First-principles data

tetragonal potassium gold sulfide (KAuS2) in P4/mbm, No. 127 | optB88-vdW | conduction-band effective mass: 0.73 m₀
rhombohedral As2SSe2 in R-3m, No. 166, under biaxial strain of +3% in the (0001) plane | CHGNet 0.3.0+D3(BJ) (machine-learned potential) (remark: without LO-TO splitting) | highest optical phonon frequency at Γ: 232 cm-1
tetragonal cesium ytterbium chloride (Cs2YbCl4) in I4/mmm, No. 139, under biaxial strain of +1.5% in the (001) plane | SevenNet-0+D3(BJ) (machine-learned potential) (remark: without LO-TO splitting) | highest optical phonon frequency at Γ: 220 cm-1
AgInSiSe4 in I-4 | WC | E_form: -0.42 eV/atom
tetragonal Ta-Ru-Cu compound TaRu2Cu in I-4m2, No. 119 | PBEsol | E_form: -0.03 eV/atom
2H-YCuO2, strained +3.6% in shear between [11-20] and [1-100] | PBEsol (remark: without LO-TO splitting) | highest optical phonon frequency at Γ: 730 cm-1
tetragonal manganese aluminum telluride (MnAl2Te4) in I-42m, No. 121, strained +3.38% in shear between [001] and [110] | r2SCAN | maximum phonon frequency at Γ (simulation cell): 366.3 cm-1 | highest spin moment of any atom: 4.485 Bohr magnetons | strain energy E_s: 2.182 meV atom⁻¹ | shearing stress: 0.648 GPa
monoclinic lithium strontium lanthanum selenide (LiSr2LaSe4) in P2/m, No. 10 | r2SCAN (remark: without LO-TO splitting) | highest optical phonon frequency at Γ: 204 cm-1
tetragonal Rh-Ni-Cu compound RhNiCu in P4mm, No. 99 | HSE06 | theoretical band gap: 0.00 eV
hexagonal Hf6Se5S in P-62m, No. 189 | LAK (remark: doubtful: it includes the strain energy of another functional's geometry) | E_form: -1.05 eV/atom
cubic platinum gallium germanide (PtGaGe) in F-43m, No. 216 | LDA | density of states N(E) averaged over approximately E_F ± 0.2 eV: 0.325 states/eV per atom | Fermi velocity averaged over the Fermi surface: 9.293 10⁵ m/s
Ge3Se4O2 in P1 | PBEsol | static k value: 13.8